Computed values

formula	symmetry	case	method	remark	result
TiZr2HfN4	Cmmm	-	optB88-vdW	-	cell volume per atom 11.4 Å³/atom
RhNiBaP2	I-4m2	-	r²SCAN	-	cell volume per atom 19.3 Å³/atom
VRhPtZn	I-4m2	-	r2SCAN+D3(BJ)-ATM	-	D(E) averaged from about 0.4 eV below to about 0.4 eV above EF 0.586 states/eV per atom; spin polarization around the Fermi energy 36.70 %; highest spin magnetic moment among all atomic sites 0.931 μ_B
ZrMoN	P4/nmm	-	optB88-vdW	-	cell volume per atom 13.7 Å³/atom
AgYBaSe3	Cmcm	-	r²SCAN	-	frequency of the lowest Γ-point optical mode (negative values denote imaginary frequencies) 46.42 1/cm
Ga3Sc5N8	Immm	-	r²SCAN	-	frequency of the lowest Γ-point optical mode (negative values denote imaginary frequencies) -51.10 1/cm
Bi2ZrHf3P2	P3m1	-	GGA-PBEsol	-	frequency of the lowest Γ-point optical mode (negative values denote imaginary frequencies) 70.14 1/cm
chalcopyrite InAgTe2	-	+2.25% uniaxial strain parallel to [110]	r2SCAN+rVV10	-	strain energy per atom 1.968 meV atom⁻¹; σ_uniaxial (tensile > 0) 0.839 GPa
SnInCu2Pt2	I4mm	-	LDA	doubtful: it includes the strain energy of another functional's geometry	formation energy from the elements -0.31 eV atom⁻¹
Hf2Ge	I4/mcm	+4.5% uniaxial strain parallel to [100]	MS0	doubtful	D(E) averaged from about 0.2 eV below to about 0.2 eV above EF 0.355 states/eV per atom
Cs2CuAuO4	Amm2	-	PBEsol+U	-	calculated minimum direct band gap 1.127 eV
Sn4Cu	Ccce	-1% uniaxial strain parallel to [010]	GGA-PBEsol	-	longest Cu–neighbour distance in the first coordination sphere 2.770 Å; average lateral strain 0.264 %
In2Se2S	Cm	-	r2SCAN+D3(BJ)	-	direction-averaged hole mass mh (harmonic mean) 0.770 m₀
InCu3Sb2	I4/mmm	-	TM	-	D(E) averaged from about 0.2 eV below to about 0.2 eV above EF 0.385 states/eV per atom
Bi5SbO8S	P1	-	r²SCAN	-	cell volume per atom 19.0 Å³/atom
AlScYN3	P3m1	-	r²SCAN	-	a-axis length 3.194 Å; unit-cell edge length c 7.759 Å; D_calc 4.915 g/cm3; average distance from each atom to its closest neighbor 2.221 Å; shortest Al nearest-neighbour distance 2.150 Å; longest Al–neighbour distance in the first coordination sphere 2.160 Å